Sr2Ca4TeSe5 (C2), +2.25% [100]/[010] shear strain; SevenNet-l3i5+D3(BJ) (machine-learned potential); lowest optical phonon at the zone centre (negative if imaginary): 75.51 cm⁻¹